- tetragonal ordered AlP₀.₅As₀.₅ [I4̄2d]: WC mean atomic volume 22 Å^3/atom
- orthorhombic CdHg₂S₃ [Cmc2₁]: PET-MAD-S 1.6 (machine-learned potential) mean atomic volume 26 Å^3/atom